Crystal & Theory & Remark & Energy of the activated complex relative to the reactant in the gas phase [eV] \\
\hline
TiSi(210) surface reaction SiI3CH3* → SiI2CH3* + I* (Si-terminated slab, cell edges b < c < a) & RPBE//rev-vdW-DF2 & the saddle is mainly another motion than the bond's breaking; the top lies below the separated reactants or products & -0.35 \\